Simulation summary

crystal	symmetry	system	theory	remark	result	measured
TaNbO$_{5}$	P$\bar{1}$	-	DFT (PBE)	doubtful: it includes the strain energy of another functional's geometry	formation energy -2.76 eV per atom	-
wurtzite AlN	-	point defect Va$_{\mathrm{Al}}^{0}$, biaxially strained by +2.4% in the (0001) plane, cell of 48 atoms	PBE+D3	-	net spin moment of the cell 3 μB; largest spin moment on one atom 0.702 μB	-
TiMoWSnS$_{8}$	P$\bar{1}$	-	PET-MAD-S 1.6 (machine-learned potential)	-	shear modulus (Hill average) 29.59 GPa; Young's modulus (Hill average) 72.61 GPa; highest zone-centre vibration of the computed cell 393.9 cm⁻¹; Poisson's ratio (Hill average) 0.227; longitudinal speed of sound in a polycrystal 4.203 km/s; transverse speed of sound in a polycrystal 2.498 km/s	-
BaSrZrRuO6	Pmmm	-	DFT (PBEsol)	-	formation energy -2.62 eV per atom	-
4H-SnS$_{2}$	-	2D sheet, thickness of 3 layers	PBEsol+D3(BJ)	doubtful	ionization potential 6.41 eV	SnS2 (P-3m1): ionisation energy = 6.44 eV (single crystal, 300 K, slight surface contamination, possible band bending, XPS)
(11$\bar{2}$0) Al$_{2}$PAs surface	R3m	6.0 Å thick film	DFT (PBE)	-	surface energy 0.84 J/m²	-
(11$\bar{2}$0) CoCu surface	P$\bar{6}$m2	4.9 Å thick film	WC	-	theoretical band gap 0.00 eV	-
InAl2As3	I-4m2	(100) surface, 8.2 Å film	DFT-LDA	-	theoretical band gap 0.96 eV	-